First-principles data

The band of the Si-O stretch of OH bonded to Si (mixed with the motion of the slab's own bonds; the lower in wavenumber of 2 such; 2 modes per cell) at the reacting site before the step O-H* + O-HfCl3* → (O)2HfCl2* + HCl (earlier: HfCl4 binds at O-H and loses Cl as HCl) on a-SiO₂ surface at a coverage of 4.1 OH/nm² (1.5 nm² surface cell) was studied in PBEsol (remark: such values missed their lab check in r2SCAN+rVV10; one small patch, and a learned potential made the glass), where its intensity-weighted average harmonic wavenumber equals 961 cm⁻¹.

The band of the N-H stretch of hydrogen-bonded NH bonded to two Si (one mode per cell) on amorphous Si3N4 with 4.3 F and 4.3 NH per nm² (1.2 nm² surface cell) was studied in rev-vdW-DF2 (remark: such values missed their lab check in r2SCAN+rVV10; one small patch, and a learned potential made the glass), where its harmonic frequency equals 3395 cm⁻¹.

The band of the Si-H stretch of SiH2 bonded to C and Ge (2 modes per cell) at the reacting site after the step SiH3CH3(g) → SiH2CH3* + H* (at the two atoms of one dimer (bare Ge and bare Ge)) on otherwise H-passivated Si(001)-(2×1) surface (2.4 nm² surface cell) was studied in r2SCAN+rVV10 (remark: the product may have lower forms), where its intensity-weighted average harmonic wavenumber equals 2185 cm⁻¹, its anharmonic wavenumber estimated from a Morse potential equals 2107 cm⁻¹ and its ν̃_harm with H replaced by ²H equals 1570 cm⁻¹.

Si on Hf's site next to W on Hf's site in monoclinic HfO2 (P21/c) (charge +2, C1 symmetry, local vibrational mode: the 2nd highest of 2, mainly a stretch of O-Si) was studied in r2SCAN (remark: its lab check passed, but had no case like this), where its harmonic vibrational frequency equals 870 cm⁻¹, its wavenumber ν̃ in the harmonic approximation (Si-30 replacing Si-28 on the defect's Si site) equals 864 cm⁻¹ and its ω_harm (¹⁶O→¹⁸O, one O at 1.66 Å from defect Si) equals 844 cm⁻¹.

Within r2SCAN+rVV10, the band of the symmetric Si-C stretch of CH3 bonded to Si (one mode per cell) at the reacting site after the step O-H* + SiMe3(NMe2) → O-SiMe3* + HNMe2 on hydroxylated alpha-Al₂O₃ (0001) carrying 15.3 × 10¹⁴ bridging OH/cm² (1.4 nm² surface cell) (remark: such values missed their lab check in r2SCAN+rVV10; the product may have lower forms) is found to have a harmonic frequency of 647 cm⁻¹.